First-principles data

monoclinic HfO2 (P21/c)
functional: GLLB-SC
conduction-band effective mass: 1.42 m0

clinoenstatite (magnesium metasilicate)
functional: mBJ
conduction-band effective mass: 0.49 m0

HgZnSn$_2$O$_6$ (No. 146)
functional: PBEsol
conduction-band effective mass: 0.12 m0

WSSe (No. 156)
functional: GFN1-xTB (tight binding)
conduction-band effective mass: 0.57 m0

HfZr$_2$SiO$_8$ (No. 25), fixed HfZr$_2$TiO$_8$ cell
functional: mBJ
conduction-band effective mass: 0.49 m0

α-PbO (P4/nmm)
functional: LDA (VWN)
conduction-band effective mass: 0.32 m0

CaFCl (No. 194), uniaxially strained by -0.75% along [1$\bar{1}$00]
functional: PBE+D3
conduction-band effective mass: 0.56 m0

MgZnSn$_2$O$_6$ (No. 146), (0001) in-plane biaxial strain of -0.75%
functional: PBE
conduction-band effective mass: 0.24 m0

CaPbF4 (P4/nmm)
functional: PBE+D3(BJ)
conduction-band effective mass: 0.65 m0

HfSnS$_4$ (No. 164), uniaxially strained by +1.6% along [11$\bar{2}$0]
functional: r2SCAN+D3(BJ)
conduction-band effective mass: 0.48 m0

BiSi2NbO8 (I-4m2)
functional: PBEsol
conduction-band effective mass: 1.25 m0

sphalerite (zinc sulfide)
functional: r2SCAN
conduction-band effective mass: 0.19 m0
experiment: electron mass 0.34 m_e (cubic)

Ge$_3$Si$_5$ (No. 8), uniaxially strained by +1% along [100]
functional: PBE
conduction-band effective mass: 0.27 m0

InGa$_4$N$_5$ (No. 160)
functional: optB88-vdW
conduction-band effective mass: 0.10 m0

InGa$_2$AlO$_6$ (No. 8)
functional: PBEsol
conduction-band effective mass: 0.25 m0

W$_2$Se$_3$S, freestanding sheet, in-plane strain: +2%, biaxial
functional: PBEsol
conduction-band effective mass: 0.31 m0

HfSnTe4 (I-4), +2.4% biaxial strain in the (001) plane
functional: optB88-vdW
conduction-band effective mass: 0.64 m0

Ta$_2$O$_5$ (tantalum pentoxide) (No. 8)
functional: PBEsol
conduction-band effective mass: 2.38 m0

MgZn$_3$O$_4$ (No. 8), uniaxial ε_[001] = +1%, ε$_⊥$ = 0
functional: PBEsol
conduction-band effective mass: 0.20 m0

LuYAl2O6 (P4/mmm, #123)
functional: LAK
conduction-band effective mass: 0.48 m0

Cs2AlGaS4 (C2), -2.4% biaxial strain in the (001) plane
functional: r2SCAN
conduction-band effective mass: 0.41 m0

MgCdZn$_2$O$_4$ (No. 6), (100) in-plane biaxial strain of +2%
functional: PBE
conduction-band effective mass: 0.16 m0

Mg$_6$S$_5$Se (No. 156), (10$\bar{1}$0) in-plane biaxial strain of -1%
functional: LDA
conduction-band effective mass: 0.23 m0

HfZr$_3$Se$_8$ (No. 38)
functional: r2SCAN
conduction-band effective mass: 0.61 m0

In3GaO6 (R3), +2.4% biaxial strain in the (11-20) plane
functional: PBEsol
conduction-band effective mass: 0.15 m0

novgorodovaite (CaCH$_2$O$_3$Cl), (001) in-plane biaxial strain of -1.5%
functional: r2SCAN
remark: doubtful
conduction-band effective mass: 3.01 m0

Li$_2$TaNbO$_6$ (No. 5), (001) in-plane biaxial strain of -4.5%
functional: PBE
conduction-band effective mass: 1.22 m0

Ag$_4$ClI$_3$ (No. 156)
functional: LDA
conduction-band effective mass: 0.20 m0

ZnV2O6 (C2), +1.5% uniaxial strain along [001], other dimensions held
functional: PBE
conduction-band effective mass: 3.16 m0

In$_4$Cl$_3$Br (No. 123)
functional: LDA
remark: doubtful
conduction-band effective mass: 0.13 m0

TiSiS$_4$ (No. 115)
functional: PBE+D3(BJ)
remark: doubtful
conduction-band effective mass: 2.04 m0

Cd$_3$Zn$_2$S$_3$Se$_2$ (No. 8), uniaxial ε_[001] = +2.25%, ε$_⊥$ = 0
functional: PBEsol
conduction-band effective mass: 0.10 m0